Computed values

IrRhO₄ [Cmmm] | DFT (r2SCAN) | bulk resistivity times mean free path along the axis where the product is largest: 20.0 ×10⁻¹⁶ Ω m²
Ni(H₂PO₂)₂·6H₂O [C2/c] | r2SCAN+rVV10 | average on-site plus induced spin moment μs per Ni: 2 Bohr magnetons